PBEsol ΔSCF on r²SCAN+rVV10 geometries predicts that a Cl atom (bonded to Si, and to Al of the surface) of intact adsorbed SiHCl3 on bare AlN(10-10) (coverage 1.08 per nm²) (remark: not checked against measurements; partly dissociated, with a bond stretched by over 18%; at best metastable, as a reacted form is lower) has a Cl 2p3/2 BE shift (reference: Cl attached to Si in SiHCl3 vapor) of -2.32 eV. RPBE ΔSCF on r²SCAN+rVV10 geometries predicts that a Cl atom (bonded to Al of the surface) of the adsorbed product of the step WCl5 → WCl4* + Cl* on clean Al(111) (0.91 nm⁻² coverage) (remark: not checked against measurements; the product may have lower forms) has a Cl 2p3/2 BE shift (after adding the work function of the surface without adsorbates, reference: Cl attached to H in HCl vapor) of -5.37 eV. HSE06 ΔSCF on r²SCAN+rVV10 geometries predicts that a Cl atom (bonded to Al, and to Hf of the surface) of intact adsorbed AlCl3 on fluorinated m-HfO2(-111) slab with 18.3 F atoms per nm² of surface (0.76 nm⁻² coverage) (remark: not checked against measurements; the surface is metastable, as it has a lower form; a bond of the surface opens) has a Cl 2p3/2 BE shift (reference: Cl attached to Al in AlCl3 vapor) of 0.29 eV. PBEsol ΔSCF on r²SCAN+rVV10 geometries predicts that a Cl atom (in ClH2Si; bonded to Si) of reacted SiH2Cl2 (split into ClH2Si (on Si) and Cl (on Si)) on Si(111)-2×2 with adatoms plus rest atoms, clean (0.65 nm⁻² coverage) (remark: not checked against measurements; the real surface's full reconstruction is left out; other products may be lower) has a Cl 2p3/2 BE shift (reference: Cl attached to Si in SiH2Cl2 vapor) of -2.06 eV. PBEsol ΔSCF on r²SCAN+rVV10 geometries gives a Cl atom (bonded to Sn, and to Ir of the surface; one of 2 alike) of intact adsorbed SnCl4 on O-covered Ir(111) (0.25 ML, fcc sites, 2×2) (0.98 nm⁻² coverage) (remark: not checked against measurements; at best metastable, as a reacted form is lower) a Cl 2p3/2 BE shift (after adding the work function of the surface without adsorbates, reference: Cl attached to Sn in SnCl4 vapor) of -2.75 eV. r²SCAN ΔSCF on r²SCAN+rVV10 geometries predicts that a Cl atom (in AlCl2; bonded to Al; one of 2 alike) of the adsorbed product of the step O-H* + AlCl3 → O-AlCl2* + HCl on hydroxylated w-ZnO(10-10), 3.0 OH_t + 3.0 OH_b + 3.0 H2O per nm² (0.75 nm⁻² coverage) (remark: not checked against measurements; the product may have lower forms) has a Cl 2p3/2 BE shift (reference: Cl attached to Al in AlCl3 vapor) of -2.80 eV, an initial-state component of the Cl 2p3/2 binding energy shift with respect to Cl bound to Al in gaseous AlCl3 of -1.53 eV and a final-state contribution to the Cl 2p3/2 core-level shift relative to Cl bonded to Al in gas-phase AlCl3 of -1.27 eV. r²SCAN ΔSCF on r²SCAN+rVV10 geometries predicts that a Cl atom (in Cl5Ta; bonded to Ta, and to Si of the surface) of reacted TaCl5 (inserted into a surface Si-O bond) on dehydrated amorphous SiO2 with strained, exposed Si sites and 1.4 free OH/nm² (0.69 nm⁻² coverage) (remark: not checked against measurements; one small patch, and a learned potential made the glass; the surface is metastable, as it has a lower form; other products may be lower) has a Cl 2p3/2 core-level shift vs. the mean of the 5 Cl atoms bonded to Ta in gas-phase TaCl5 of 0.17 eV, a Cl 2p3/2 initial-state CLS relative to the Cl bonded to Ta in the free TaCl5 molecule, mean of 5 such atoms of 0.51 eV and a final-state part of the Cl 2p3/2 XPS binding-energy shift relative to Cl bonded to Ta in isolated TaCl5, mean over 5 such atoms of -0.34 eV. HSE06 ΔSCF on r²SCAN+rVV10 geometries gives a Cl atom (bonded to In, and to Al of the surface; one of 3 alike) of intact adsorbed InCl3 on bare alpha-Al2O3 (0001) (0.73 nm⁻² coverage) (remark: not checked against measurements) a Cl 2p3/2 BE shift (reference: Cl attached to In in InCl3 vapor) of -0.68 eV. RPBE ΔSCF on r²SCAN+rVV10 geometries predicts that a Cl atom (in ClW; bonded to W) of reacted WCl5 (split into ClW (on Ta) and 4 × Cl (on Ta)) on clean Ta(110) (0.81 nm⁻² coverage) (remark: not checked against measurements; other products may be lower) has a Cl 2p3/2 BE shift (after adding the work function of the surface without adsorbates, reference: Cl attached to H in HCl vapor) of -4.44 eV. r²SCAN ΔSCF on r²SCAN+rVV10 geometries gives a Cl atom (in Cl2MoO2; bonded to Mo; one of 2 alike) of reacted MoO2Cl2 (turned into Cl2FMoO2 (with F from the slab, on F and Ti)) on fluorinated anatase TiO2(101), with 5.2 terminal F and 5.2 bridging F per nm² (coverage 0.86 per nm²) (remark: not checked against measurements; other products may be lower) a Cl 2p3/2 BE shift (reference: Cl attached to Mo in MoO2Cl2 vapor) of -1.09 eV, an initial-state component of the Cl 2p3/2 binding energy shift with respect to Cl bound to Mo in gaseous MoO2Cl2 of 0.56 eV and a final-state contribution to the Cl 2p3/2 core-level shift relative to Cl bonded to Mo in gas-phase MoO2Cl2 of -1.65 eV. r²SCAN ΔSCF on r²SCAN+rVV10 geometries gives a Cl atom (bonded to W) of intact adsorbed WOCl4 on clean Mo(110) (0.89 nm⁻² coverage) (remark: not checked against measurements; partly dissociated, with a bond stretched by over 18%; at best metastable, as a reacted form is lower; a charge-transfer final state, so the main line may lie higher) a Cl 2p3/2 BE shift (after adding the work function of the surface without adsorbates, reference: Cl attached to W in WOCl4 vapor) of -3.65 eV and an electronic relaxation part of the work-function-corrected chlorine 2p3/2 XPS shift vs. Cl attached to W in WOCl4 vapour (Φ of the adsorbate-free surface added) of -1.95 eV. r²SCAN ΔSCF on r²SCAN+rVV10 geometries gives a Cl atom (bonded to 3 Ti of the surface) of reacted SiMe3Cl (split into C3H7Si (on Ti), 2 × H (on Ti) and Cl (on Ti)) on clean Ti(0001) (0.84 nm⁻² coverage) (remark: not checked against measurements; other products may be lower) a core-level Cl 2p3/2 binding-energy shift (relative to Cl bonded to Si in gaseous SiMe3Cl, after adding the adsorbate-free surface's work function) of -1.16 eV, an initial-state part of the Cl 2p3/2 shift (relative to Cl bonded to Si in gaseous SiMe3Cl, after adding the adsorbate-free surface's work function) of 1.94 eV and a final-state (screening) part of the Cl 2p3/2 shift (relative to Cl bonded to Si in gaseous SiMe3Cl, after adding the adsorbate-free surface's work function) of -3.10 eV. r²SCAN ΔSCF on r²SCAN+rVV10 geometries gives a Cl atom (in Cl3Ti; bonded to Ti) of the adsorbed product of the step TiCl4 → TiCl3* + Cl* on bare (010) face of beta-Ga2O3 (0.73 nm⁻² coverage) (remark: not checked against measurements; the surface is metastable, as it has a lower form; the product may have lower forms) a Cl 2p3/2 BE shift (reference: Cl attached to Ti in TiCl4 vapor) of -1.00 eV, an initial-state component of the Cl 2p3/2 binding energy shift with respect to Cl bound to Ti in gaseous TiCl4 of 0.05 eV and a final-state contribution to the Cl 2p3/2 core-level shift relative to Cl bonded to Ti in gas-phase TiCl4 of -1.05 eV. r²SCAN ΔSCF on r²SCAN+rVV10 geometries gives a Cl atom (bonded to Nb, and to 2 Rh of the surface; one of 2 alike) of intact adsorbed NbCl5 on clean Rh(111) (1.01 nm⁻² coverage) (remark: not checked against measurements; at best metastable, as a reacted form is lower) a ΔEB(Cl 2p3/2) + Φ(adsorbate-free surface), relative to the average over 5 Cl bonded to Nb in gaseous NbCl5 of -2.09 eV, an initial-state part of the Cl 2p3/2 shift (relative to Cl bonded to Nb in gaseous NbCl5, a mean over 5 such atoms, after adding the adsorbate-free surface's work function) of 0.54 eV and a final-state (screening) part of the Cl 2p3/2 shift (relative to Cl bonded to Nb in gaseous NbCl5, a mean over 5 such atoms, after adding the adsorbate-free surface's work function) of -2.63 eV. HSE06 ΔSCF on r²SCAN+rVV10 geometries predicts that a Cl atom (bonded to Cu of the surface) of reacted SiMe3Cl (split into C3H9Si (on Cu and O) and Cl (on Cu)) on bare, unpassivated (111) Cu2O (0.81 nm⁻² coverage) (remark: not checked against measurements; another termination may be more stable; the surface is metastable, as it has a lower form; includes a rearrangement of the slab; other products may be lower) has a Cl 2p3/2 binding energy shift relative to Cl bonded to Si in gas-phase trimethylchlorosilane of -2.25 eV. RPBE ΔSCF on r²SCAN+rVV10 geometries gives a Cl atom (bonded to Ti of the surface; Cl-surface Ti 2.31 Å; one of 2 alike) of reacted GeCl4 (split into Ge (on Si) and 4 × Cl (on Ti)) on clean C54-TiSi2(001) (0.64 nm⁻² coverage) (remark: not checked against measurements; the thin slab distorts; the surface is metastable, as it has a lower form; other products may be lower) a Cl 2p3/2 BE shift (after adding the work function of the surface without adsorbates, reference: Cl attached to Ge in GeCl4 vapor) of -4.45 eV. PBEsol ΔSCF on r²SCAN+rVV10 geometries predicts that a Cl atom (bonded to Zr; one of 2 alike) of intact adsorbed ZrCl4 on β-Si3N4(10-10) slab terminated by 4.5 NH2 and 4.5 NH per square nanometer of surface (0.76 nm⁻² coverage) (remark: not checked against measurements) has a Cl 2p3/2 BE shift (reference: Cl attached to Zr in ZrCl4 vapor) of -3.71 eV. r²SCAN ΔSCF on r²SCAN+rVV10 geometries gives a Cl atom (bonded to Al; Cl-Al 2.18 Å) of intact adsorbed Al2Cl6 on clean Cu(111) (1.14 nm⁻² coverage) (remark: not checked against measurements; partly dissociated, with a bond stretched by over 18%; at best metastable, as a reacted form is lower) a Cl 2p3/2 BE shift (after adding the work function of the surface without adsorbates, reference: Cl attached to Al in Al2Cl6 vapor) of -2.87 eV, a Cl 2p3/2 BE shift, initial-state part (adsorbate-free surface WF added, reference: Cl bonded to Al in gas-phase Al2Cl6) of -0.24 eV and an electronic relaxation part of the work-function-corrected chlorine 2p3/2 XPS shift vs. Cl attached to Al in Al2Cl6 vapour (Φ of the adsorbate-free surface added) of -2.63 eV. HSE06 ΔSCF on r²SCAN+rVV10 geometries predicts that a Cl atom (in Cl4Hf; bonded to Hf; accepting an H bond from N; one of 3 alike) of reacted HfCl4 (turned into Cl4FHf (with F from the slab, on F and Ga)) on GaN(10-10), with one F on each top Ga and one H on each top N (1.01 nm⁻² coverage) (remark: not checked against measurements; other products may be lower) has a Cl 2p3/2 BE shift (reference: Cl attached to Hf in HfCl4 vapor) of -1.84 eV. r²SCAN ΔSCF on r²SCAN+rVV10 geometries predicts that a Cl atom (bonded to Cl, and to Zr of the surface) of intact adsorbed Cl2 on bare monoclinic-phase ZrO2 (-111) substrate (0.75 nm⁻² coverage) (remark: not checked against measurements; at best metastable, as a reacted form is lower; less sure, as electrons probably drifted into a level that the hole pulls down) has a Cl 2p3/2 binding energy minus that of Cl bonded to Cl in gaseous Cl2 of -1.83 eV and a final-state relaxation contribution to the Cl 2p3/2 chemical shift referenced to Cl bonded to Cl in the free Cl2 molecule of -2.64 eV. HSE06 ΔSCF on r²SCAN+rVV10 geometries gives a Cl atom (bonded to Zr; one of 4 alike) of intact adsorbed ZrCl4 on a-Si2N2O whose surface holds 1.7 NH2, 3.4 OH and 3.4 NH per nm² (0.85 nm⁻² coverage) (remark: not checked against measurements; one small patch, and a learned potential made the glass; the surface is metastable, as it has a lower form) a Cl 2p3/2 BE shift (reference: Cl attached to Zr in ZrCl4 vapor) of -2.39 eV. r²SCAN ΔSCF on r²SCAN+rVV10 geometries gives a Cl atom (bonded to Cl, and to Ga of the surface) of intact adsorbed Cl2 on bare In0.5Ga0.5As(110) (coverage 0.69 per nm²) (remark: not checked against measurements; the alloy is an ordered stand-in; at best metastable, as a reacted form is lower; less sure, as electrons probably drifted into a level that the hole pulls down) a Cl 2p3/2 binding energy minus that of Cl bonded to Cl in gaseous Cl2 of -4.16 eV and a final-state relaxation contribution to the Cl 2p3/2 chemical shift referenced to Cl bonded to Cl in the free Cl2 molecule of -3.85 eV. RPBE ΔSCF on r²SCAN+rVV10 geometries gives a Cl atom (bonded to W) of intact adsorbed WCl5 on bare TiN(100) (coverage 0.86 per nm²) (remark: not checked against measurements; a charge-transfer final state, so the main line may lie higher) a Cl 2p3/2 BE shift (after adding the work function of the surface without adsorbates, reference: Cl attached to H in HCl vapor) of -6.97 eV. r²SCAN ΔSCF on r²SCAN+rVV10 geometries gives a Cl atom (bonded to Si of the surface) of reacted Si2Cl6 (split into Cl5Si2 (on Ge) and Cl (on Si)) on uncovered (100) face of Si0.5Ge0.5, reconstructed into asymmetric dimers with primitive (2×2) periodicity (0.82 nm⁻² coverage) (remark: not checked against measurements; one random arrangement of the alloy; other products may be lower) a Cl 2p3/2 BE shift (reference: Cl attached to Si in Si2Cl6 vapor) of -2.53 eV, an initial-state component of the Cl 2p3/2 binding energy shift with respect to Cl bound to Si in gaseous Si2Cl6 of -0.57 eV and a final-state contribution to the Cl 2p3/2 core-level shift relative to Cl bonded to Si in gas-phase Si2Cl6 of -1.96 eV. RPBE ΔSCF on r²SCAN+rVV10 geometries gives a Cl atom (bonded to Si, and to W of the surface) of intact adsorbed SiH2Cl2 on clean W(110) (0.88 nm⁻² coverage) (remark: not checked against measurements; at best metastable, as a reacted form is lower) a Cl 2p3/2 BE shift (after adding the work function of the surface without adsorbates, reference: Cl attached to Si in SiH2Cl2 vapor) of -2.76 eV.